Computed values

Q: What does HSE06+SOC give for CdTe/Hg0.1875Zn0.125Cd0.6875Te on CdTe(001)?
A: The conduction band discontinuity ΔE_c (positive if higher in Hg0.1875Zn0.125Cd0.6875Te) is -0.206 eV, the valence band discontinuity ΔE_v (positive if higher in CdTe) is -0.125 eV, the calculated bandgap of CdTe is 1.27 eV and the calculated bandgap of Hg0.1875Zn0.125Cd0.6875Te is 0.936 eV.